DFT results

When c-titanium disulphide (+2% (110) biaxial strain) is calculated with LDA+U, the energy relative to the unstrained structure is 5.085 meV atom⁻¹ and the average in-plane stress (tensile positive) is 2.200 GPa.

We ran Stillinger-Weber (force field) on orthorhombic HgCd4S3Se2 (space group Imm2) and found that its volume is 26.0 Å^3/atom.

When Ti2Cr2C3 (space group R-3m) is calculated with DFT-PBEsol, the wavenumber of the lowest-lying optical phonon at the Brillouin zone centre (negative if imaginary) is 83.81 cm⁻¹.

We ran DFT-r2SCAN on TaHf2C2 (space group R-3m) and found that its volume is 14.1 Å^3/atom.

We ran DFT-PBEsol on orthorhombic RuCrSb2 (space group Pmc2_1) (moments alternating up-down-up-down) and found that its magnetic moment per atom is 0.00 Bohr magnetons per atom.

We ran DFT-PBEsol on triclinic AgAu5In4Sb4 (space group P-1) (under an applied pressure of 1.5 GPa) and found that its volume is 23.0 Å^3/atom.

We ran DFT-PBEsol on orthorhombic YSc2Ge4 (space group Immm) (in the YSc2Si4 lattice) and found that its calculated bandgap is 0.00 eV.

When cubic TiPdNi4 (space group F-43m) is calculated with DFT-r2SCAN, the formation energy from the elements is -0.31 eV per atom.